| Formula | Symmetry | System | Theory | ∠N–H–Ga [degrees] |
|---|---|---|---|---|
| wurtzite GaN | P63mc | Al on Ga's site next to interstitial H, charge +1, Cs symmetry, atom: the defect's H, with 1 N and 1 Ga as neighbours | DFT-r2SCAN | 177 |